Relaxed structures from a DFT study of Mg on B's site next to O on N's site in BN (P63/mmc); at the measured lattice

They can include metastable forms, forms that only their symmetry keeps from distorting, and reference structures, such as a clean host or a free molecule. Many lattices were held, and may come from another functional. Learned potentials proposed many of the starting structures, and made any amorphous part.

A supercell with the defect (83 B, 1 Mg, 83 N and 1 O atoms), relaxed in r2SCAN:
168
Lattice="-8.764 6.5056 -6.661 -8.764 6.5056 6.661 8.764 6.5056 -6.661" pbc="T T T"
O 0.173 11.495 -11.751
N -1.238 13.919 -11.842
B -2.503 11.562 -8.352
B -1.253 13.728 -8.351
B -6.259 9.398 -8.335
B -3.756 9.395 -8.331
B -1.254 9.393 -8.336
B 1.25 9.393 -8.331
B 3.755 9.395 -8.336
N -5.009 10.117 -8.324
N -2.504 10.115 -8.336
N -0.001 10.116 -8.344
N 2.504 10.116 -8.33
B -5.006 11.563 -8.332
B -0.004 11.563 -8.343
N -6.26 12.287 -8.319
N -3.756 12.285 -8.337
N -1.252 12.284 -8.34
B -6.256 13.73 -8.328
B -3.753 13.729 -8.341
N -5.008 14.454 -8.329
N -2.504 14.453 -8.338
B -5.003 15.896 -8.333
N -6.259 16.622 -8.342
N -3.734 5.075 -4.982
N -1.248 5.075 -4.998
N 1.236 5.076 -4.974
B -7.44 5.794 -4.989
B -4.972 5.804 -4.965
B -2.489 5.802 -4.994
B -0.002 5.801 -4.991
B 2.485 5.802 -4.956
B 4.983 5.78 -5.018
N -7.51 7.234 -5.015
N -4.996 7.246 -4.983
N -2.496 7.246 -4.997
N 0.001 7.247 -4.996
N 2.501 7.251 -4.983
N 5.009 7.256 -5.037
B -8.781 8.027 -5.019
B -6.257 7.964 -4.988
B -3.746 7.969 -4.996
B -1.245 7.968 -5.004
B 1.256 7.969 -4.996
B 3.767 7.971 -4.996
B 6.276 8.017 -5.035
N -6.25 9.414 -4.977
N -3.746 9.412 -5.005
N -1.247 9.413 -5.011
N 1.252 9.415 -5.004
N 3.756 9.426 -4.981
B -5 10.132 -4.995
B -2.496 10.134 -5.014
B 0.004 10.135 -5.013
B 2.506 10.137 -4.995
N -7.494 11.605 -4.956
N -4.995 11.578 -4.996
N -2.496 11.579 -5.012
N 0.002 11.581 -5.009
B -8.754 12.321 -4.951
B -6.241 12.308 -4.979
B -3.747 12.3 -5.01
B -1.247 12.303 -5.021
N -6.236 13.748 -4.976
N -3.743 13.745 -5.007
N -1.248 13.747 -5.012
N -8.75 13.765 -4.962
B -10.005 14.494 -4.969
B -7.487 14.458 -4.953
B -4.988 14.469 -4.988
B -2.495 14.471 -5.012
N -9.997 15.945 -4.999
N -4.982 15.914 -4.976
B -8.713 16.601 -4.98
N -6.211 5.07 -4.941
N 3.71 5.074 -4.924
N -8.738 9.471 -4.903
B -10.011 10.167 -4.919
B -7.495 10.163 -4.939
N -10.008 11.613 -4.94
N -7.471 15.899 -4.934
B -6.223 16.633 -4.948
B 0.021 11.552 -1.752
B -2.505 2.897 -1.7
B 0.001 2.899 -1.7
N -3.756 3.613 -1.676
N -1.252 3.615 -1.686
N 1.252 3.614 -1.674
B -6.262 5.057 -1.667
B -3.758 5.059 -1.66
B -1.252 5.061 -1.663
B 1.254 5.061 -1.661
N -7.513 5.779 -1.683
N -5.009 5.78 -1.66
N -2.505 5.782 -1.66
N 0 5.783 -1.658
B -7.515 7.226 -1.676
B -5.011 7.225 -1.664
B -2.507 7.226 -1.671
B 0.001 7.226 -1.67
N -8.764 7.947 -1.675
N -6.261 7.948 -1.667
N -3.758 7.949 -1.676
N 1.252 7.949 -1.672
N -1.253 7.95 -1.684
B -11.266 9.391 -1.669
B -8.765 9.392 -1.666
B -6.264 9.393 -1.668
B -3.764 9.39 -1.701
B -1.255 9.388 -1.719
B 1.26 9.388 -1.696
N -12.52 10.116 -1.66
N -10.016 10.116 -1.656
N -7.513 10.117 -1.658
N -5.01 10.117 -1.688
N -2.506 10.116 -1.741
N 0.001 10.117 -1.721
B -15.015 11.559 -1.695
B -12.517 11.56 -1.66
B -10.016 11.56 -1.653
B -7.514 11.561 -1.659
B -5.016 11.56 -1.7
B -2.529 11.551 -1.746
N -13.772 12.285 -1.669
N -11.268 12.284 -1.651
N -8.765 12.285 -1.652
N -6.261 12.285 -1.675
N -3.759 12.286 -1.744
B -13.77 13.732 -1.671
B -11.268 13.73 -1.658
B -8.765 13.73 -1.658
B -6.262 13.73 -1.674
B -3.762 13.735 -1.725
B -1.253 13.761 -1.747
N -15.025 14.455 -1.685
N -12.521 14.453 -1.659
N -10.017 14.453 -1.661
N -7.512 14.453 -1.665
N -5.008 14.454 -1.694
N -2.505 14.458 -1.746
N -1.251 12.287 -1.645
Mg -1.238 12.291 0.539
N -2.629 11.509 1.534
N -2.514 2.964 1.741
B -3.759 3.66 1.714
N -6.263 5.078 1.668
N -3.759 5.104 1.705
B -7.511 5.799 1.655
B -5.014 5.806 1.686
B -2.499 5.822 1.71
N -7.517 7.242 1.661
N -5.021 7.242 1.697
N -2.497 7.264 1.704
B -8.763 7.967 1.653
B -6.268 7.969 1.686
B -3.769 7.961 1.725
N -11.258 9.41 1.657
N -8.767 9.41 1.661
N -6.277 9.409 1.703
B -12.499 10.136 1.673
B -10.01 10.136 1.658
B -7.519 10.138 1.683
B -5.026 10.135 1.736
B -2.556 10.141 1.668
N -3.788 9.383 1.759
N -7.511 5.78 4.94
B -7.507 7.233 4.94
N -8.763 7.953 4.916
